## near-interface O vacancy with 2 N substituted for 2 O beside it, for amorphous HfO2 on amorphous SiO2, 0.3 Å deep in a-HfO2, measured from interface 1
HSE results
remark: one site in one model; involves a charge at which two N have bonded as N2 or its anion; the defect moves or rebonds away from this site; includes a wider rearrangement of the stack; an unsure charge correction; this method missed its lab check
(+4/0) charge transition level above the VBM of amorphous HfO2: 2.19 eV

## O_i point defect near the interface of a-HfO2 on a-Al2O3, 1.5 Å from interface 1 in a-Al2O3, bonded to 2 O for q = +2 and to 2 Al + 1 Hf for q = -2
r²SCAN results
remark: one site in one model; a metastable level in HSE06; not converged with the cell's size; the same calculation in HSE06 missed its lab check
(0/-1) charge transition level above the VBM of amorphous HfO2: 1.70 eV